We ran PBEsol on GaAl2P2Sb (space group I-4m2, #119) and found that its minimum optical phonon frequency ω_min at the Γ point (imaginary modes negative) is 71.32 cm^-1.
We ran r2SCAN on AgCuTlInSe4 (space group I-4, #82) and found that its minimum optical phonon frequency ω_min at the Γ point (imaginary modes negative) is 35.95 cm^-1.
We ran PET-OMat-S (machine-learned potential) on Ta2Si3C4Ge (space group I-4m2, #119) (-4.5% biaxial strain in the (110) plane) and found that its minimum optical phonon frequency ω_min at the Γ point (imaginary modes negative) is 45.77 cm^-1.
We ran PET-OMat-S (machine-learned potential) on CoCuSn2 (space group P-3m1, #164) and found that its minimum optical phonon frequency ω_min at the Γ point (imaginary modes negative) is 127.7 cm^-1.
We ran PBEsol on PbBi2TiO6 (space group R3, #146) and found that its minimum optical phonon frequency ω_min at the Γ point (imaginary modes negative) is 76.27 cm^-1, its direction-averaged optical dielectric constant is 7.589, its isotropically averaged refractive index n(λ → ∞) is 2.755 and its linear birefringence (e-ray index minus o-ray index) is -0.225.
When ScAlTa2O8 (space group Cmmm, #65) is calculated with MACE-MPA-0 (machine-learned potential), the minimum optical phonon frequency ω_min at the Γ point (imaginary modes negative) is 37.40 cm^-1.
We ran r2SCAN on Ba2ZrSnO6 (space group Fm-3m, #225) (remark: doubtful: two programs disagree under PBEsol) and found that its minimum optical phonon frequency ω_min at the Γ point (imaginary modes negative) is 82.17 cm^-1.
We ran r2SCAN on TiAgB (space group Cmcm, #63) and found that its minimum optical phonon frequency ω_min at the Γ point (imaginary modes negative) is 142.6 cm^-1.
When CsKRb2Li4Te4 (space group I4mm, #107) (+1.5% biaxial strain in the (001) plane, other dimensions held) is calculated with r2SCAN, the minimum optical phonon frequency ω_min at the Γ point (imaginary modes negative) is 51.77 cm^-1, the direction-averaged optical dielectric constant is 4.102, the isotropically averaged refractive index n(λ → ∞) is 2.025 and the linear birefringence (e-ray index minus o-ray index) is -0.075.
We ran r2SCAN on BaMg2N2 (space group P-3m1, #164) and found that its minimum optical phonon frequency ω_min at the Γ point (imaginary modes negative) is 82.67 cm^-1.
When N2O (space group Pnma, #62) (at 2 GPa) is calculated with rVV10, the minimum optical phonon frequency ω_min at the Γ point (imaginary modes negative) is 35.12 cm^-1.
When Rb5K3S4 (space group Pm, #6) is calculated with PET-MAD-S 1.6 (machine-learned potential), the minimum optical phonon frequency ω_min at the Γ point (imaginary modes negative) is 38.45 cm^-1.
We ran PET-MAD-S 1.6 (machine-learned potential) on Al3PAsSb (space group P3m1, #156) and found that its minimum optical phonon frequency ω_min at the Γ point (imaginary modes negative) is 40.76 cm^-1.
We ran PET-MAD-S 1.6 (machine-learned potential) on TiWPtAl3 (space group Amm2, #38) (-1% uniaxial strain along [010]) and found that its minimum optical phonon frequency ω_min at the Γ point (imaginary modes negative) is 94.63 cm^-1.
When α-Al4SiC4 is calculated with PBE0, the minimum optical phonon frequency ω_min at the Γ point (imaginary modes negative) is 84.96 cm^-1.
We ran MACE-MPA-0 (machine-learned potential) on La4PtIn3 (space group Pmm2, #25) (on the lattice of La4NiIn3) and found that its minimum optical phonon frequency ω_min at the Γ point (imaginary modes negative) is 17.31 cm^-1.
We ran r2SCAN on LaLuCu2O2Se2 (space group P4mm, #99) (-2.4% uniaxial strain along [100], other dimensions held) and found that its minimum optical phonon frequency ω_min at the Γ point (imaginary modes negative) is 53.21 cm^-1, its direction-averaged optical dielectric constant is 7.330 and its isotropically averaged refractive index n(λ → ∞) is 2.708.
When Ti2Ge (space group P4/nmm, #129) is calculated with LDA, the minimum optical phonon frequency ω_min at the Γ point (imaginary modes negative) is 121.7 cm^-1.
We ran r²SCAN+D3(BJ)-ATM on KGaO2 (space group P63/mmc, #194) and found that its minimum optical phonon frequency ω_min at the Γ point (imaginary modes negative) is 70.16 cm^-1, its direction-averaged optical dielectric constant is 3.479, its isotropically averaged refractive index n(λ → ∞) is 1.865 and its linear birefringence (e-ray index minus o-ray index) is -0.096.
We ran r2SCAN on Ti3Ru2CoAl3 (space group P-62m, #189) and found that its minimum optical phonon frequency ω_min at the Γ point (imaginary modes negative) is 122.4 cm^-1.
We ran HSE06 on La2PdCuGe2 (space group P-6m2) and found that its minimum optical phonon frequency ω_min at the Γ point (imaginary modes negative) is 37.98 cm^-1.
We ran PBEsol on Al2BP3 (space group I-4m2, #119) (+2.25% shear strain between [001] and [110]) and found that its minimum optical phonon frequency ω_min at the Γ point (imaginary modes negative) is 117.7 cm^-1, its lattice thermal conductivity (κ_xx + κ_yy + κ_zz)/3 at 300 K is 42.70 W/(m K), its phonon thermal conductivity perpendicular to the c-axis at 300 K is 46.42 W/(m K) and its orientation-averaged phonon thermal conductivity at 300 K for isotopically pure material is 43.02 W/(m K).
When Hf2GaBi3 (space group P-4m2) is calculated with HSE06, the minimum optical phonon frequency ω_min at the Γ point (imaginary modes negative) is 58.51 cm^-1.
When BeHgS2 (space group Pmc21) is calculated with PBEsol, the minimum optical phonon frequency ω_min at the Γ point (imaginary modes negative) is 30.52 cm^-1.
When cubic Mg2Ge is calculated with PBEsol, the minimum optical phonon frequency ω_min at the Γ point (imaginary modes negative) is 215.8 cm^-1.
When NbRu2Al (space group Fm-3m, #225) (+1% uniaxial strain along [111]) is calculated with SevenNet-0 (machine-learned potential), the minimum optical phonon frequency ω_min at the Γ point (imaginary modes negative) is 49.76 cm^-1.
When NaTaO2 (space group P63/mmc, #194) is calculated with MACE-MPA-0 (machine-learned potential), the minimum optical phonon frequency ω_min at the Γ point (imaginary modes negative) is 63.90 cm^-1.
When V2NbFe (space group P4/mmm, #123) is calculated with r2SCAN (remark: doubtful), the minimum optical phonon frequency ω_min at the Γ point (imaginary modes negative) is 155.9 cm^-1.
When Sc3SbSe2 (space group Immm, #71) (at 0.5 GPa) is calculated with PBEsol, the minimum optical phonon frequency ω_min at the Γ point (imaginary modes negative) is 66.19 cm^-1.
We ran PBEsol on W2Ni (space group Cmmm, #65) (on the lattice of W2Mo) and found that its minimum optical phonon frequency ω_min at the Γ point (imaginary modes negative) is -55.65 cm^-1.
We ran r2SCAN on Rh2O3(II)-type In2O3 (+4.5% biaxial strain in the (001) plane) and found that its minimum optical phonon frequency ω_min at the Γ point (imaginary modes negative) is 94.10 cm^-1.
We ran r²SCAN+D3(BJ) on BeSe (space group P4/nmm, #129) (+1% uniaxial strain along [100]) and found that its minimum optical phonon frequency ω_min at the Γ point (imaginary modes negative) is 137.1 cm^-1.